Computed values

r²SCAN on r²SCAN+rVV10 geometries gives a surface As atom (bonded to 3 Ga, and to F of the adsorbate; 0.4 Å below the adsorbate-free surface's top heavy atom) beside reacted F2 (split into F (on As) and F (on Ga)) on bare GaAs (110) substrate (areal coverage of 0.74 per square nanometer) (remark: other products may be lower) a net Bader charge of the arsenic atom in the ground state of 0.14 e and a q_Bader(As) with the core hole (hole charge included) of 0.09 e.